First-principles data

With PBEsol, we obtain for Sr2PdAuN in P4/mmm (on the lattice of Sr2PdCuN) a calculated band gap of 0.00 eV.
Calculations on Ti3MoC2As2 in P3m1 with PBEsol yield a shear modulus (Hill average) of 131.4 GPa, a Young's modulus (Hill average) of 323.9 GPa, an elastic constant C11 of 336.4 GPa, an elastic constant C12 of 116.7 GPa, an elastic constant C13 of 140.6 GPa and an elastic constant C33 of 350.1 GPa.
With PBEsol, we obtain for HfRhPdCu in Pmmm, No. 47 a formation energy of -0.71 eV per atom.
Calculations on CaIn3 in Fm-3m, No. 225 with PBEsol yield a lowest optical phonon at the zone centre (negative if imaginary) of 84.73 cm⁻¹.
With HSE06, we obtain for Nb3Mo3AlSn in R3, No. 146 a density of states within about 0.2 eV of the Fermi level of 0.274 states/eV per atom.
Calculations on Ag2ZnSiS4 in I-4, No. 82 (uniaxial [110] strain of +1.6%, laterally clamped) with r2SCAN+D3(BJ)-ATM yield an energy relative to the unstrained cell of 1.729 meV/atom and a uniaxial stress, positive in tension of 1.675 GPa.
Calculations on ZnCd3Se4 in P-43m, No. 215 with PET-OMAD-S+D3(BJ) (machine-learned potential) yield a formation energy of -0.50 eV per atom.
With HSE06, we obtain for Co2RhNi3Zn6 in Immm, No. 71 a volume of 12.0 Å³ per atom.